Task: estimate the r2SCAN+rVV10 on r2SCAN geometries result for cleavage through a sheet of Hf on Co sites in the (111) plane of CoSi2 (cobalt disilicide) [Fm-3m] (C1 fluorite type, Hf density 2.05 nm⁻² (1/4 planar primitive cells), cell kept neutral, split between atomic planes 1.53 Å apart, Si as the outermost layer on each side) (remark: not checked against measurements).
Answer: change in relaxed work of separation per Hf atom (bulk-to-surface segregation energy, negative if embrittling) -1.78 eV, relative change in relaxed work of separation with respect to the pure crystal -15.2 % and relaxed W_sep (total for the two surfaces) 3.26 J/m2